DFT results

When Cs2Ag2SeS [P21/m] is calculated with r²SCAN+rVV10, the mean electron mass is 0.73 electron masses.

When tetragonal KMg$_4$Bi$_3$ intermetallic [P4/mmm, tetragonal] is calculated with r²SCAN+rVV10, the mean electron mass is 0.41 electron masses.